compound & space group & theory & electronic DOS in a window of about ±0.2 eV centered on the Fermi energy [states/eV per atom] \\
\hline
YCuZnAl2 & I4mm & DFT (LDA) & 0.395 \\